Computed values

## HfSSe, sheet, +1% biaxial strain in its plane
PET-MAD-S 1.6 (machine-learned potential) results
strain energy Es: 2.092 meV/atom
mean in-plane stress (σxx + σyy)/2 (negative in compression): 0.824 N/m

## ordered GeS0.5Te0.5 in Pm, no. 6
WC results
remark: without LO-TO splitting
highest optical phonon frequency at Γ: 231 cm^-1

## TaGe in P6_3/mmc, no. 194
r2SCAN results
incompressibility: 123 GPa

## TaSTe in P-6m2, no. 187
PBE+D3(BJ) results
density of electronic states g(E) within roughly 0.2 eV on either side of the Fermi level: 1.107 states/eV per atom

## CaH4ZnO4, free-standing 2D crystal, -1% biaxial strain in its plane
WC results
E_vac − E_CBM: 1.4 eV

## CuIn in P4/mmm, no. 123
PBE results
remark: without LO-TO splitting
highest optical phonon frequency at Γ: 134 cm^-1

## CrCl3, free-standing 2D crystal
PBE results
⟨dNN⟩: 2.356 Å
thickness excluding van der Waals radii: 2.689 Å
lattice constant a: 6.024 Å
avg. NN distance at the Cr site (6 neighbors): 2.356 Å

## Ge4S2SeTe in Pm, no. 6
LDA results
hole effective mass (harmonic mean over directions): 0.704 m_e